We ran HSE06 ΔSCF on r2SCAN+rVV10 geometries on an N atom (in F2N; bonded to 2 F, and to C of the surface) of reacted NF3 (split into CH3F2N (with CH3 from the slab, with no bond to the surface) and F (on Si)) on silylated SiO2 (α-cristobalite, (101) face) with 2.4 –OSi(CH₃)₃ and 2.4 residual OH per nm² (adsorbed at an areal density of 0.61/nm²) (remark: its lab check passed, but had no case like this; one of several forms of this termination; other products may be lower; less sure, as electrons probably drifted into a level that the hole pulls down) and found that its EB(N 1s) (adsorbate-free surface E_vac = 0, calibrated to one experimental line) is 409.13 eV. We ran HSE06 ΔSCF on r2SCAN+rVV10 geometries on a surface N atom (bonded to H and Si, and to Si of the adsorbate; 0.3 Å below the adsorbate-free surface's top heavy atom) beside reacted SiHMe3 (split into C3H9Si (on N) and H (on Si)) on a-Si3N4 with 4.3 NH2 sites and 4.3 NH sites per nm² of surface (adsorbed at an areal density of 0.86/nm²) (remark: its lab check passed, but had no case like this; one small patch, and a learned potential made the glass; the surface is metastable, as it has a lower form; other products may be lower) and found that its EB(N 1s) (adsorbate-free surface E_vac = 0, calibrated to one experimental line) is 401.48 eV and its EB(N 1s) − EB(substrate N 1s) is 0.40 eV.